formula, space group, system, functional, remark, result
a-Ga2O3, -, "one He atom, lowest-energy solute site in one amorphous cell, centred 2.72 Å from the nearest atom of the solute-free host, minimum solute–host separation r(He–O) = 2.76 Å", rev-vdW-DF2 on r²SCAN+rVV10 geometries, not checked against measurements; a learned potential made the glass, energy of solution from the gas phase (negative if energetically favourable) 0.02 eV
Al3Sc, Pm-3m, "V_Sc–O complex, relative to the defect-free crystal, O adjacent to 3 Al, H2O as O source and H2 as by-product, pure Sc as reservoir for the removed Sc", RPBE on rescaled r²SCAN geometries, not checked against measurements, solution energy without ZPE correction 1.78 eV; solution energy E_sol with r²SCAN ZPE 1.58 eV
Zr, P63/mmc, "interstitial O, most stable site, O next to 6 Zr, O taken from O2 gas", PBEsol on rescaled r²SCAN geometries, the same calculation in r2SCAN missed its lab check on heats of solution, solution energy without ZPE correction -5.77 eV; solution energy E_sol with r²SCAN ZPE -5.74 eV
normal-density amorphous SiO2 generated by bond switching, -, "one CH4 molecule, lowest-energy solute site in one amorphous cell, centred 3.25 Å from the nearest atom of the solute-free host, minimum solute–host separation r(H–O) = 2.41 Å", r²SCAN+rVV10, not checked against measurements; the glass is a bond-switching model, energy of solution from the gas phase (negative if energetically favourable) -0.31 eV; zero-point correction to the dissolution energy 0.05 eV
hydrogenated amorphous silicon carbide (SiC:H) with 42% H (modelled as Si40C44H60), -, "one N2 molecule, at one cell's lowest site, centred 2.27 Å from the nearest atom of the undisturbed glass, closest contact N to H 2.29 Å", PBE0-D3(BJ) on r²SCAN+rVV10 geometries, not checked against measurements; the glass is a bond-switching model, energy of solution from the gas phase (negative if energetically favourable) 0.03 eV
an extra Mg atom in silicon-rich hydrogenated amorphous silicon nitride (SiN:H) with 13% H, -, "charge +2, Fermi level at mid-gap, mean over cells' lowest sites", r²SCAN, not checked against measurements; the glass is a bond-switching model, formation energy with μ_Mg = E(bulk Mg) 0.79 eV; incorporation energy relative to an isolated Mg atom -0.92 eV
a-HfO2, -, "one Ne atom, lowest-energy solute site in one amorphous cell, centred 1.71 Å from the nearest atom of the solute-free host, minimum solute–host separation r(Ne–O) = 2.43 Å", r²SCAN+rVV10, not checked against measurements; a learned potential made the glass; bonds of the glass change, energy of solution from the gas phase (negative if energetically favourable) 0.97 eV; zero-point correction to the dissolution energy 0.04 eV
TiSi2, Fddd, In_Si defect, PBEsol on r²SCAN geometries, not checked against measurements, solution energy of In relative to bulk In and bulk Si 1.96 eV
Ru2Al3, I4/mmm, "N trapped at a vacancy of Al, the lowest of the inequivalent Al sites, N next to 1 Al and 4 Ru, including the vacancy's formation, N taken from N2 gas, removed Al referred to the pure element", r²SCAN+rVV10 on rescaled r²SCAN geometries, not checked against measurements, solution energy without ZPE correction 2.89 eV; solution energy E_sol with r²SCAN ZPE 2.90 eV
low-k organosilicate glass (SiCOH) with a 2:3 CH3:Si ratio (Si27C18O45H54 supercell), -, "one Xe atom, lowest-energy solute site in one amorphous cell, centred 2.93 Å from the nearest atom of the solute-free host, minimum solute–host separation r(Xe–H) = 3.29 Å", r²SCAN+rVV10, not checked against measurements; the glass is a bond-switching model, energy of solution from the gas phase (negative if energetically favourable) -0.22 eV; zero-point correction to the dissolution energy 0.01 eV
RhAl, Pm-3m, "V_Rh–O complex, O coordination: 4 Al + 1 Rh, incl. E_f of the Rh vacancy, μ_O from O2(g), μ_Rh from elemental Rh", PBEsol on rescaled r²SCAN geometries, not checked against measurements, solution energy without ZPE correction -0.23 eV; solution energy E_sol with r²SCAN ZPE -0.22 eV
NiSi, Pnma, Al on Si's site, r²SCAN, not checked against measurements, solution energy of Al relative to bulk Al and bulk Si -0.17 eV